First-principles data

- Ti3Cu4Al (space group Pmm2), palladium replacing copper (Pd_Cu) (site 3 of 3), 1 in 16: r2SCAN substitutional energy -0.91 eV
- MgTiCu4 (space group F-43m), neutral magnesium monovacancy (V_Mg), 24-atom cell: PBEsol DOS within ~0.4 eV of E_F 0.721 states/eV per atom
- wolframite-type MgWO4 (space group P2/c), sodium replacing magnesium (Na_Mg), 1 in 4: r2SCAN lattice constant a 4.733 angstrom, lattice constant b 5.777 angstrom, cell length c 4.983 angstrom, mean dopant–neighbour distance over the 6 closest atoms 2.245 angstrom, change in cell volume per atom 3.862 %
- 4Hc-TaSe2, tin replacing tantalum (Sn_Ta) (site 1 of 2), 1 in 12: BEEF-vdW DOS within ~0.4 eV of E_F 0.645 states/eV per atom
- Ca2Ga4SnGe (space group Cmmm): AM05 DOS within ~0.4 eV of E_F 0.437 states/eV per atom
- SiO2 (space group P-1), platinum replacing silicon (Pt_Si) (site 1 of 2), 1 in 12: MS0 (remark: doubtful: it includes the strain energy of another functional's geometry) substitutional energy 10.46 eV
- IrRh8(001) surface (space group I4/mmm), 5.7 Å film: HSE06 WF 5.04 eV
- CaPd4In2, (100) film, about 8 Å thick (on the ordered crystal's own axes), with Ga for the outermost In: PBEsol WF 4.44 eV
- β-SrAl2O4 (space group P6_3), phosphorus replacing oxygen (P_O) (site 2 of 4), 1 in 24: LDA net spin magnetisation per cell 1 μ_B, maximum spin magnetic moment on a single atom 0.317 μ_B
- TaWAu(100) surface (space group P4/nmm), 6.6 Å film: r2SCAN DOS within ~0.2 eV of E_F 0.691 states/eV per atom
- Zr2TaMoC4 (space group P1): r2SCAN+SOC DOS within ~0.4 eV of E_F 0.354 states/eV per atom
- MgAgSe2O6 (space group C2/m), iodine replacing selenium (I_Se), 1 in 6: r2SCAN lattice constant a 8.304 angstrom, lattice constant b 5.512 angstrom, cell length c 6.572 angstrom, mean dopant–neighbour distance over the 3 closest atoms 1.805 angstrom, change in cell volume per atom 2.414 %